DFT results

[r²SCAN] Hf3C2As2 (R-3m): volumetric mass density = 11.05 g cm⁻³, cohesive energy = 6.52 eV per atom, N(EF) = 0.221 per eV per atom
[r²SCAN] In2Ba3O5Cl2 (I4/mmm): E_f = -2.5 eV per atom
[r²SCAN, at 300 K with vibrations] IrLaO3 (Pnma): phonon-corrected volume V at 300 K from the r2SCAN meta-GGA = 12.85 Å³ per atom
[r²SCAN] La6NaO9 (R-3m): magnetic moment = 0.0 μB/atom